First-principles data

TaGe (I4₁md); SCAN; density of states within about 0.2 eV of the Fermi level 0.808 states/eV per atom; mean Fermi velocity 2.422 10⁵ m/s
TiAu4 (I4/m), +0.75% uniaxial strain along [100]; HSE06 hybrid DFT; density of states within about 0.2 eV of the Fermi level 0.322 states/eV per atom; energy relative to the unstrained cell 0.192 meV/atom; uniaxial stress, positive in tension 0.602 GPa